Calculations on the neutral point defect W$_{Nb}$ in Nb$_{3}$W$_{5}$ (Im-3m) (supercell of 32 atoms, under tungsten-rich conditions) with r2SCAN+D3(BJ) yield a defect formation energy of -0.22 eV.

Calculations on the neutral point defect V$_{O}$ in Ag$_{2}$CrO$_{2}$ (P-3m1) (relative to the pure elements, supercell of 35 atoms) with r2SCAN+rVV10 (remark: doubtful: it includes the strain energy of another functional's geometry) yield a defect formation energy of 4.48 eV.

With PBEsol, we obtain for the neutral point defect H$_{i}$ in RbKAuSb (Ama2) (relative to the pure elements, supercell of 32 atoms) a defect formation energy of 1.04 eV.

Calculations on the neutral point defect V$_{Mo}$ (14-fold site) in Ta$_{2}$Mo$_{3}$ (I4/mmm) (supercell of 25 atoms, under molybdenum-rich conditions) with HSE06 (remark: doubtful: it includes the strain energy of another functional's geometry) yield a defect formation energy of 4.53 eV.

Calculations on the neutral point defect V$_{Y}$ in YAuIn (P31m) (relative to the pure elements, supercell of 27 atoms) with HSE06 (remark: doubtful: it includes the strain energy of another functional's geometry) yield a defect formation energy of 3.30 eV.

Calculations on a neutral Sc interstitial in Ba2ScIrO6 (Fm-3m) (30-atom cell, from the pure elements) with PBEsol yield a defect formation energy of -1.52 eV.

With rVV10, we obtain for the neutral point defect Se$_{S}$ (site 2 of 5) in TaW$_{3}$S$_{5}$Se$_{3}$ (P1) (relative to the pure elements, supercell of 24 atoms) a defect formation energy of 0.71 eV.

Calculations on the neutral point defect V$_{S}$ (site 2 of 4) in CdS (cadmium(II) sulfide) (R3m) (supercell of 32 atoms, under cadmium-rich conditions) with optB86b-vdW (remark: doubtful: it includes the strain energy of another functional's geometry) yield a defect formation energy of 1.37 eV.

With SCAN, we obtain for the neutral point defect V$_{In}$ (site 2 of 4) in In$_{2}$PAs (Cc) (relative to the pure elements, supercell of 32 atoms) (remark: doubtful: it includes the strain energy of another functional's geometry) a defect formation energy of 4.44 eV.

With r²SCAN, we obtain for a neutral La vacancy in LaCu2O4 (I41/a) (28-atom cell, from the pure elements) (remark: doubtful) a defect formation energy of 11.13 eV.

With PBEsol, we obtain for the neutral point defect Se$_{S}$ (site 3 of 3) in Mg$_{2}$Cd$_{6}$S$_{3}$Se$_{5}$ (Cm) (relative to the pure elements, supercell of 32 atoms) a defect formation energy of 0.17 eV.

Calculations on the neutral point defect V$_{Au}$ in Sc$_{3}$Au$_{2}$CuZn$_{3}$ (P31m) (relative to the pure elements, supercell of 27 atoms) with HSE06 (remark: doubtful: it includes the strain energy of another functional's geometry) yield a defect formation energy of 1.92 eV.

With r2SCAN+SOC, we obtain for the neutral point defect C$_{i}$ in Pt$_{2}$Ag$_{3}$ (P2/m) (supercell of 40 atoms, under silver-rich conditions) (remark: doubtful: it includes the strain energy of another functional's geometry) a defect formation energy of 1.44 eV.

With r2SCAN+SOC, we obtain for the neutral point defect Cu$_{Sc}$ in YSc$_{2}$Cu (Cmcm) (relative to the pure elements, supercell of 32 atoms) (remark: doubtful: it includes the strain energy of another functional's geometry) a defect formation energy of 0.64 eV.

With r2SCAN+rVV10, we obtain for the neutral point defect F$_{i}$ in MnPbTeO$_{6}$ (P312) (relative to the pure elements, supercell of 27 atoms) (remark: not the ground state) a defect formation energy of 0.14 eV.

Calculations on the neutral point defect H$_{i}$ in Cu$_{6}$InSi (Pmm2) (relative to the pure elements, supercell of 32 atoms) with HSE06 (remark: doubtful: it includes the strain energy of another functional's geometry) yield a defect formation energy of 0.84 eV.

Calculations on the neutral point defect Zn$_{Cd}$ (site 3 of 3) in Cd$_{3}$ZnSSe$_{3}$ (Pm) (relative to the pure elements, supercell of 32 atoms) with LDA (remark: doubtful: it includes the strain energy of another functional's geometry) yield a defect formation energy of 0.10 eV.

With SevenNet-0 (machine-learned potential), we obtain for the neutral point defect V$_{Ti}$ (next to 4 Ti and 12 Zn) in HfTi$_{3}$Zn$_{8}$ (P3m1) (relative to the pure elements, supercell of 36 atoms) a defect formation energy of 1.41 eV.

With SOGGA, we obtain for a neutral S vacancy (site 2 of 2) in ZrSSe (Pmn21) (24-atom cell, from the pure elements) (remark: doubtful: it includes the strain energy of another functional's geometry) a defect formation energy of 3.61 eV.

Calculations on the neutral point defect V$_{P}$ (site 5 of 5) in Ga$_{6}$AlP$_{5}$As$_{2}$ (Cm) (relative to the pure elements, supercell of 42 atoms) with r2SCAN+D3(BJ)-ATM yield a defect formation energy of 4.31 eV.

With AM05, we obtain for the neutral point defect V$_{Nb}$ in KAl$_{2}$NbO$_{6}$ (C2/c) (relative to the pure elements, supercell of 40 atoms) (remark: doubtful: it includes the strain energy of another functional's geometry) a defect formation energy of 15.88 eV.

Calculations on the neutral point defect V$_{Zr}$ (next to 2 In and 10 Zr) in Zr$_{7}$In (Fm-3m) (supercell of 32 atoms, under indium-rich conditions) with r²SCAN yield a defect formation energy of 2.05 eV.

Calculations on a neutral Cu interstitial in Ga2AlBAs4 (Cm) (48-atom cell, from the pure elements) with r2SCAN+D4 yield a defect formation energy of 1.98 eV.

Calculations on the neutral point defect V$_{Al}$ in Mg$_{2}$RhAl$_{4}$Ge$_{2}$ (C2/m) (relative to the pure elements, supercell of 36 atoms) with PET-OMat-S (machine-learned potential) yield a defect formation energy of 1.28 eV.